{"compound": "AgCuF6", "space_group": "No. 149", "system": "+2.4% shear deformation between [11-20] and [1-100]", "method": "WC", "remark": "doubtful: a missing or small moment may come from starting with too little spin, or none", "highest spin moment of any atom [Bohr magnetons]": 0.000}
{"compound": "NiAlF6", "space_group": "No. 12", "system": "at the lattice parameters of PtAlF6", "method": "r2SCAN", "highest spin moment of any atom [Bohr magnetons]": 0.970}
{"compound": "Cr2AlGaS6", "space_group": "No. 8", "method": "optB88-vdW+U", "highest spin moment of any atom [Bohr magnetons]": 3.076}
{"compound": "chromia", "space_group": "No. 167", "method": "TASK", "remark": "not the ground state", "highest spin moment of any atom [Bohr magnetons]": 3.138, "experiment": "ordered moment = 2.8 μB (corundum, for Cr, neutron diffraction)"}